Formula; Space group; Functional; Volume [Å³ per atom]
NO2TiY; #24; WC; 11.4
AgCl12NbTa; #1; LDA; 22.4